Task: estimate the DFT-r2SCAN result for the Nb-Mn compound Nb₃Mn in No. 225.
Answer: nearest neighbours (Nb–Mn) 2.79 Å and nearest neighbours (Nb–Nb) 2.79 Å